First-principles data

* cubic yttria [Ia-3], Sn_Y, charge -1, on the Y site with 6 O at 2.28 Å, atom: Y with 6 O at 2.17 to 2.39 Å, 3.6 Å from the defect: HSE06 ΔSCF on r²SCAN geometries (remark: such values missed their lab check, which had only other elements) Y 3d core-level shift relative to the same site in the perfect crystal -0.48 eV, Y 3d core-level shift with respect to the site-averaged pristine bulk value -0.51 eV